DFT results

compound	system	method	displacement of the P atom from the lattice site (charge +2) [Å]
cubic CaF2	P_F	r2SCAN	2.85